DFT-r2SCAN run on BaHf₂N₅Sc₂ in R3̄m finished: formation enthalpy = -1.88 eV/atom
DFT-r2SCAN run on C₈Hf₁₃P₃S₃ in P3m1 finished: V/N = 15.1 Å3/atom